DFT results

Sr3Ni2Ge4 (C2/m)
functional: DFT-r2SCAN
maximum ρλ over the transport axes: 186 ×10⁻¹⁶ Ω m²

orthorhombic Sc6CoRh5 (Cmmm)
functional: DFT-r2SCAN
maximum ρλ over the transport axes: 25.4 ×10⁻¹⁶ Ω m²
transport spin polarisation: 13 %

La2Pd4ZnAl3 (P-4m2)
functional: DFT-r2SCAN
maximum ρλ over the transport axes: 35.4 ×10⁻¹⁶ Ω m²

tetragonal Ni12PtSb3 (P4/mmm)
functional: DFT-r2SCAN
maximum ρλ over the transport axes: 35.6 ×10⁻¹⁶ Ω m²
transport spin polarisation: 3 %

Ru2P (Pnma)
functional: DFT-r2SCAN
maximum ρλ over the transport axes: 23.3 ×10⁻¹⁶ Ω m²

Mo3Al4Si2 (C2)
functional: DFT-r2SCAN
maximum ρλ over the transport axes: 23.1 ×10⁻¹⁶ Ω m²

Pd2Pt9Cu (P4/mmm)
functional: DFT-r2SCAN
maximum ρλ over the transport axes: 7.99 ×10⁻¹⁶ Ω m²
transport spin polarisation: 2 %

monoclinic Sc6GaSe3S2 (C2/m)
functional: DFT-r2SCAN
maximum ρλ over the transport axes: 31.5 ×10⁻¹⁶ Ω m²

CaPd8 (I4/mmm)
functional: DFT-r2SCAN
maximum ρλ over the transport axes: 9.67 ×10⁻¹⁶ Ω m²

rhombohedral Ta2Mn3Fe (R-3m)
functional: DFT-r2SCAN
maximum ρλ over the transport axes: 20.3 ×10⁻¹⁶ Ω m²

SrCaAl2 (Amm2)
functional: DFT-r2SCAN
maximum ρλ over the transport axes: 30.9 ×10⁻¹⁶ Ω m²

tetragonal Pd9InAl2 (P4/mmm)
functional: DFT-r2SCAN
maximum ρλ over the transport axes: 11.4 ×10⁻¹⁶ Ω m²

orthorhombic Ti3GeN (Cmcm)
functional: DFT-r2SCAN
maximum ρλ over the transport axes: 31.0 ×10⁻¹⁶ Ω m²

HfRu2IrB (P4/mmm)
functional: DFT-r2SCAN
maximum ρλ over the transport axes: 21.9 ×10⁻¹⁶ Ω m²

tetragonal YScMgAg (P4mm)
functional: DFT-r2SCAN
maximum ρλ over the transport axes: 23.9 ×10⁻¹⁶ Ω m²

tetragonal WRh6Sb (P4/mmm)
functional: DFT-r2SCAN
maximum ρλ over the transport axes: 20.1 ×10⁻¹⁶ Ω m²